Task: estimate the r2SCAN result for PbGeF6 (R-3).
Answer: splitting of the top two valence bands 0.94 eV

Task: estimate the r2SCAN+rVV10 result for LiC5H3O4N2·H2O (P1).
Answer: main component Vzz of the EFG tensor at Li 0.081 ×10²¹ V/m², EFG asymmetry parameter η at the Li site 0.96, magnitude of e²qQ/h at the Li site 0.078 MHz and highest zero-field quadrupole resonance frequency of the Li nuclei 0.045 MHz

Q: What does r2SCAN give for Y3Si5 (Fdd2)?
A: The worst-axis ρ0λ is 37.2 ×10⁻¹⁶ Ω m².

Task: estimate the r2SCAN result for Ni2Co3S8 (P6_3mc).
Answer: heat of formation -0.40 eV/atom